Computed values

PBEsol gives a (11-20) slab of ordered Sr0.5Ca0.5O (#187) (3.4 Å thick) a surface energy σ of 0.7 J m⁻².

RPBE predicts that the (110) surface of zinc-blende CdTe (F-43m) (11.7 Å film) (remark: doubtful: it includes the strain energy of another functional's geometry) has a surface energy σ of 0.1 J m⁻².

LDA gives a (111) slab of γ′-Co3Ta (4.1 Å thick) (remark: doubtful: it includes the strain energy of another functional's geometry) a surface energy σ of 3.1 J m⁻².

MACE-MPA-0 (machine-learned potential) predicts that the (110) surface of KHg2 (Imma) (9.0 Å film) has a surface energy σ of 0.2 J m⁻².

PBE gives a (100) slab of Ge2Si2TaW (#12) (4.1 Å thick) a surface energy σ of 1.6 J m⁻².

MACE-MPA-0+D3(BJ) (machine-learned potential) predicts that a (11-20) slab of CdHgSSe (#156) (8.6 Å thick) has a surface energy σ of 0.3 J m⁻².

RPBE gives a (110) slab of ordered Mg0.5Cd0.5Se (#122) (10.6 Å thick) (remark: doubtful: it includes the strain energy of another functional's geometry) a surface energy σ of 0.3 J m⁻².

r²SCAN gives a (010) slab of Nb2Se3 (#11) (3.4 Å thick) (remark: doubtful: it includes the strain energy of another functional's geometry) a surface energy σ of 0.6 J m⁻².

MEAM (force field) predicts that a (111) slab of L12 FeNi3 (8.2 Å thick) has a surface energy σ of 1.9 J m⁻².

PW91 predicts that a (010) slab of marcasite-type iron diphosphide (8.5 Å thick) (remark: doubtful: it includes the strain energy of another functional's geometry) has a surface energy σ of 1.7 J m⁻².

PET-MAD-S 1.6 (machine-learned potential) predicts that a (110) slab of ordered Ga0.5Al0.5As (#31) (3.6 Å thick) has a surface energy σ of 1.0 J m⁻².

PET-OMat-S (machine-learned potential) predicts that a (110) slab of NbRu2Ti (#123) (8.6 Å thick) has a surface energy σ of 2.3 J m⁻².

SevenNet-0+D3(BJ) (machine-learned potential) gives the (010) surface of InAl2PAs2 (Cm) (4.1 Å film) a surface energy σ of 0.7 J m⁻².

MACE-MPA-0 (machine-learned potential) gives a (11-20) slab of AlN2Nb (#166) (8.6 Å thick) a surface energy σ of 2.1 J m⁻².

r²SCAN gives a (100) slab of ordered Zr0.5Ti0.5O2 (#119) (7.7 Å thick) (remark: doubtful: it includes the strain energy of another functional's geometry) a surface energy σ of 0.8 J m⁻².

LDA predicts that a (10-10) slab of ruthenium metal (Ru) (11.8 Å thick) (remark: doubtful: it includes the strain energy of another functional's geometry) has a surface energy σ of 3.5 J m⁻².

LDA predicts that a (11-20) slab of CuP3Si2 (#156) (7.5 Å thick) (remark: doubtful: it includes the strain energy of another functional's geometry) has a surface energy σ of 0.9 J m⁻².

PET-MAD-S 1.6 (machine-learned potential) gives a (010) slab of CN2Ta3 (#38) (4.6 Å thick) a surface energy σ of 3.1 J m⁻².

SevenNet-0 (machine-learned potential) predicts that the (11-20) surface of MgSiN2 (R3m) (7.7 Å film) has a surface energy σ of 1.0 J m⁻².

PBE predicts that a (110) slab of cubic boron monoarsenide (#216) (5.1 Å thick) has a surface energy σ of 1.5 J m⁻².

WC predicts that the (11-20) surface of SiC2 (P-3m1) (5.8 Å film) (remark: doubtful: it includes the strain energy of another functional's geometry) has a surface energy σ of 1.7 J m⁻².

PBE predicts that a (010) slab of Cd2MnS3 (#44) (6.0 Å thick) (remark: doubtful: it includes the strain energy of another functional's geometry) has a surface energy σ of 0.4 J m⁻².

PBE predicts that a (001) slab of C3Ta2Ti (#71) (9.4 Å thick) has a surface energy σ of 3.6 J m⁻².

PBE predicts that a (11-20) slab of BGaSb2 (#156) (7.9 Å thick) (remark: doubtful: it includes the strain energy of another functional's geometry) has a surface energy σ of 0.3 J m⁻².